{"formula": "Hf2BTe MAX phase", "case": "spin-orbit: if heavy", "xc": "the Boltzmann equation for a metal (r²SCAN, scaled by Ziman's formula, with PBEsol's spin-orbit correction)", "phonon-limited resistivity at 77 K from the Ziman formula (r2SCAN, including any spin-orbit correction) [μΩ cm]": 4.86}
{"formula": "trigonal SnRe2O6", "sg": "P-31m", "xc": "HSE", "calculated bandgap energy [eV]": 1.15}
{"formula": "orthorhombic Ge3O3N2", "sg": "Cmc21", "xc": "r²SCAN", "G-modulus [GPa]": 46, "Young modulus [GPa]": 113}
{"formula": "YIn11N12", "sg": "Cmc21", "xc": "Boltzmann equation in r²SCAN+rVV10", "mean ratio of phonon line width to phonon frequency at 300 K (DFT-BTE, r2SCAN) [%]": 0.27}
{"formula": "orthorhombic SrZnI4", "sg": "Pnma", "xc": "HSE", "calculated bandgap energy [eV]": 4.01}
{"formula": "trigonal KZnGaSi3As2Se", "sg": "P3m1", "xc": "r²SCAN", "G-modulus [GPa]": 32, "Young modulus [GPa]": 79}
{"formula": "tetragonal BiCu2O4", "sg": "I41/a", "xc": "r²SCAN+U", "G-modulus [GPa]": 49, "Young modulus [GPa]": 133}
{"formula": "tetragonal ordered Mg0.5Zn0.5SiAs2", "sg": "I-4", "case": "(110)-oriented surface", "xc": "r²SCAN", "E_surf [J/m^2]": 0.73}
{"formula": "PtSeS", "sg": "R3m", "xc": "HSE", "HSE06 minimum same-k energy spacing from the lowest conduction band to the next near the conduction band minimum (up to 5 eV) [eV]": 1.42, "limited conduction-band DOS effective mass from HSE06 [m_e]": 1.04}
{"formula": "In7AlO12", "sg": "P42/nmc", "xc": "r²SCAN", "volume [Å3/atom]": 12.7}
{"formula": "Ni8Pt", "sg": "Immm", "xc": "r²SCAN", "theoretical density [g/cm3]": 10.95, "energy relative to competing phases [meV atom⁻¹]": 30, "cohesive energy (E_coh) [eV per atom]": 4.75, "DOS at the Fermi level [per eV per atom]": 1.22}
{"formula": "orthorhombic MgAl2O4", "sg": "Imma", "xc": "DD-RSH-CAM", "calculated DD-RSH-CAM minimum direct gap minus fundamental gap [eV]": 0.00}